1. 4H-SiC (P63mc), Hf on C's site, 4H polytype, hexagonal (h) C site, charge +2, Hf relaxed off the site, like an interstitial beside a vacancy, no free-carrier scattering, 1e20 defects/cm³: HSE06 (partly with r²SCAN force constants) + T-matrix and Boltzmann transport (remark: the same calculation in r2SCAN missed its lab check on dopants that give free carriers; the defect's scattering is probably a little low; from a small supercell, whose images affect the defect strongly) κ_lat perpendicular to c at room temperature 99.3 W/(m·K), lattice thermal conductivity along the c axis at room temperature 93.3 W/(m·K)